First-principles data

Compound & Space group & Case & Functional & Remark & Hole mass (harmonic mean over directions) [m_e] \\
\hline
HfPt$_{3}$S$_{8}$ & C2/m, monoclinic & two-dimensional crystal, 1 ML & HSE06+D3 & doubtful & 0.942 \\
CsCuBr3 & I4/mmm & - & TM & doubtful: the gap is so narrow that the bands may be inverted & 0.289 \\